Calculated properties

sodium cobalt tin oxide Na2CoSnO4 in C2/m, (010) facet, 4.7 Å film by GGA-PBE → mean distance to the nearest neighbour 2.055 Å, distance between the film's outermost nuclei 3.341 Å, shortest distance between two atoms 1.843 Å
SnGe in P3m1, P substituting for Ge (site 1 of 3), 1 in 12 by GGA-PBEsol → density of states within about 0.4 eV of the Fermi level 0.206 states/eV per atom
Hf3Zr3N4O6 in Cm, hafnium-site vanadium (site 3 of 3), 16.7% V by HSE03 → calculated widest gap near the Fermi level 2.429 eV, calculated gap between filled and empty levels 2.429 eV, net spin moment of the cell 1 μB, largest spin moment on one atom 0.843 μB
BiVP2Br2 in Pm, sheet, 2 layers by PBE+D3(BJ) → mean distance to the nearest neighbour 2.487 Å, height between the outermost atoms 8.959 Å, mean spacing of the layers 5.765 Å
tantalum niobium carbide Ta2NbC3 in P-3m1, neutral vacancy on the niobium sublattice (V_Nb), 24-atom cell, from the pure elements by GGA-PBE → defect formation energy 4.2 eV
Hg2SeTe in P3m1, neutral mercury on the tellurium site (Hg_Te), 36-atom cell by GGA-PBEsol → mean outward shift of the defect site's first shell of neighbours 0.115 Å, largest shift of a host atom 0.340 Å
4H-SiC (10-10) surface, 10.7 Å film, hydrogen-capped by r²SCAN → ionization energy 5.2 eV
SnSiGe2S4Se4 in Pm by SevenNet-l3i5 (machine-learned potential) (remark: doubtful: it includes the strain energy of another functional's geometry) → energy of formation -0.2 eV/atom
SbInSeTe2, neutral tellurium on the selenium site (Te_Se) in a sheet, 35-atom cell by GGA-PBEsol (remark: doubtful) → ionization energy 4.8 eV
BiInSe3, Ga substituting for In in a sheet, under -0.8% of biaxial strain in its plane, 1 in 7 by GGA-PBE (remark: doubtful) → electron affinity 4.9 eV
zirconium tungsten aluminum carbide ZrWAlC in P-6m2, zirconium-site tantalum (Ta_Zr), 1 in 8 by GGA-PBEsol → substitution energy 0.2 eV
SnPtSSe3 in Pm, two-dimensional (2D) nanosheet, 2 layers by r2SCAN+rVV10 (remark: doubtful) → ionization energy 5.5 eV